First-principles data

TiFe2Rh (space group F-43m) was studied in r2SCAN, where its DOS at the Fermi level equals 0.35 per eV per atom.

BaAuGa2Sn (space group I4mm) was studied in r2SCAN, where its DOS at the Fermi level equals 0.40 per eV per atom.

Within r²SCAN+rVV10, ICl5 (space group Pm) is found to have a DOS at the Fermi level of 0.29 per eV per atom.

Hf6IrIn2 (space group P-62m) was studied in r2SCAN, where its DOS at the Fermi level equals 0.87 per eV per atom.

Fe2RhAl3 (space group P4/mmm) was studied in r2SCAN, where its DOS at the Fermi level equals 0.41 per eV per atom.

Within r2SCAN, HfZr3Bi2As2 (space group P3m1) is found to have a DOS at the Fermi level of 0.27 per eV per atom.

Within r2SCAN, MgZr2Ag (space group P4mm) is found to have a DOS at the Fermi level of 0.54 per eV per atom.

Ba2Au3Al4Si (space group P-4m2) was studied in r2SCAN, where its DOS at the Fermi level equals 0.52 per eV per atom.

Within r2SCAN, YRh2Sn (space group P63/mmc) is found to have a DOS at the Fermi level of 0.62 per eV per atom.

Ba3Zn2In2Sn4 (space group P-3m1) was studied in r2SCAN, where its DOS at the Fermi level equals 0.099 per eV per atom.

CrRh4CuAl2 (space group P4/mmm) was studied in r2SCAN, where its DOS at the Fermi level equals 0.36 per eV per atom.

Ba5Sr3 (space group Pmm2) was studied in r2SCAN, where its DOS at the Fermi level equals 0.42 per eV per atom.

Ca3Ag2Zn2Sb4 (space group P-3m1) was studied in r²SCAN+rVV10, where its DOS at the Fermi level equals 0.068 per eV per atom.

YPd5Sn (space group P4/mmm) was studied in r2SCAN, where its DOS at the Fermi level equals 0.18 per eV per atom.

Ti5Sn2Sb (space group Pbam) was studied in r2SCAN, where its DOS at the Fermi level equals 0.61 per eV per atom.

BaAg3Sn (space group Imma) was studied in r2SCAN, where its DOS at the Fermi level equals 0.37 per eV per atom.